Computed values

1. pristine (001) facet of C54-type TiSi₂, Pt atom (in C3H9Pt; bonded to 3 C, and to 2 Si and Ti of the surface) of reacted Pt(MeCp)Me3 (split into C3H9Pt (on Si and Ti) and C6H7 (on Ti)), surface concentration Γ = 0.64 nm⁻²: r2SCAN+rVV10 (remark: the thin slab distorts; the surface is metastable, as it has a lower form; other products may be lower) shortest bond length Pt-C 2.13 Å, longest bond length Pt-C 2.15 Å, shortest bond length Pt-Si (to the surface) 2.35 Å, longest bond length Pt-Si (to the surface) 2.47 Å, bond length Pt-Ti (to the surface) 2.94 Å, height above the adsorbate-free surface's top heavy atom 1.8 Å